DFT results

Within transition-state theory on ωB97M(2)//PBE0-D3(BJ), the gas-phase reaction S(OMe)2 → SH(OMe) + HCHO (remark: not checked against measurements) is found to have a log10 of the HPL rate constant k∞ in s⁻¹ at 200 °C of -24.9, a log10 of the HPL rate constant k∞ in s⁻¹ at 300 °C of -18.2 and a log10 of the HPL rate constant k∞ in s⁻¹ at 400 °C of -13.5.
Within ωB97X-D3(BJ), the gas-phase reaction HfCp2Cl2 + HOSiH2OSiH2OH → Hf(OSiH2OSiH2OH)Cp2Cl + HCl (second reactant: a molecular model of a pair of neighbouring silanols; surface modeled: silica) is found to have a Hf–O internuclear separation for the new bond in the first-listed product of 1.97 Å, a Mayer bond order (MBO) of the newly formed Hf–O bond in the first product of 0.96, a Hirshfeld charge of Hf in the first product of 0.59 e, a r_H–Cl (new bond in product 2) of 1.28 Å and a Mayer bond order of the new H-Cl bond in the second product of 0.99.